Simulation summary

Q: What does HSE06 (relaxed in HSE06) give for H_i in low-density a-InGaZnO4 (ρ = 5.53 g/cm³) (simulation cell of 168 atoms, sample ID 5) (remark: a learned potential made the glass; the activation energy is too high, to judge by measurements)?
A: The long-range migration barrier from the lowest-energy site, charge state +1 is 1.54 eV.

Task: estimate the HSE06 (relaxed in HSE06) result for V_O in amorphous In-Zn-O (In:Zn = 2:1 at. ratio) (simulation cell of 168 atoms, sample ID 1) (remark: a learned potential made the glass; not checked against measurements).
Answer: long-range migration barrier from the lowest-energy site, charge state +2 0.91 eV

Q: What does DD-PBE0 give for O-vacancy defect in amorphous Ga2O3 (simulation cell of 180 atoms, sample ID 1) (remark: a learned potential made the glass; not checked against measurements; the highest saddle's energy is only estimated)?
A: The long-range migration barrier from the lowest-energy site, charge state +2 is 2.01 eV.

Task: estimate the DD-PBE0 result for a-Ga-Zn-O (Ga:Zn = 2:1) containing an H_i defect (simulation cell of 168 atoms, sample ID 2) (remark: a learned potential made the glass; the activation energy is too high, to judge by measurements).
Answer: long-range migration barrier from the lowest-energy site, charge state +1 1.20 eV

Task: estimate the DD-PBE0 result for an O vacancy in amorphous Ga-Zn oxide (Ga:Zn = 1:5) (150-atom sample no. 2) (remark: a learned potential made the glass; not checked against measurements).
Answer: long-range migration barrier from the lowest-energy site, charge state +2 1.76 eV

Task: estimate the HSE06 result for interstitial H in amorphous In-Zn oxide (In:Zn = 1:2) (156-atom sample no. 4) (remark: a learned potential made the glass; the activation energy is too high, to judge by measurements).
Answer: long-range migration barrier from the lowest-energy site, charge state +1 1.20 eV

Q: What does DD-PBE0 give for H_i in a-In-Ga-Zn-O (In:Ga:Zn = 2:1:3) (simulation cell of 162 atoms, sample ID 7) (remark: a learned potential made the glass; the activation energy is too high, to judge by measurements)?
A: The long-range migration barrier from the lowest-energy site, charge state +1 is 1.21 eV.

Task: estimate the r²SCAN result for H_i in a-In-Ga-Zn-O (In:Ga:Zn = 4:1:1) (simulation cell of 174 atoms, sample ID 2) (remark: a learned potential made the glass; the activation energy is too high, to judge by measurements).
Answer: long-range migration barrier from the lowest-energy site, charge state +1 1.20 eV

Task: estimate the HISS result for V_O in a-In-Ga-Zn-O (In:Ga:Zn = 2:1:2) (simulation cell of 161 atoms, sample ID 4) (remark: a learned potential made the glass; not checked against measurements; corrected for the glass's own relaxation).
Answer: long-range migration barrier from the lowest-energy site, charge state +2 1.59 eV

Task: estimate the HISS result for H_i in a-In-Ga-Zn-O (In:Ga:Zn = 1:2:1) (simulation cell of 171 atoms, sample ID 6) (remark: a learned potential made the glass; the activation energy is too high, to judge by measurements).
Answer: long-range migration barrier from the lowest-energy site, charge state +1 1.46 eV

Q: What does r²SCAN give for interstitial H in amorphous In-Zn oxide (In:Zn = 5:1) (174-atom sample no. 7) (remark: a learned potential made the glass; the activation energy is too high, to judge by measurements)?
A: The long-range migration barrier from the lowest-energy site, charge state +1 is 1.20 eV.

Q: What does HISS give for V_O in a-In-Ga-Zn-O (In:Ga:Zn = 4:2:3) (simulation cell of 168 atoms, sample ID 4) (remark: a learned potential made the glass; not checked against measurements)?
A: The long-range migration barrier from the lowest-energy site, charge state +2 is 1.47 eV.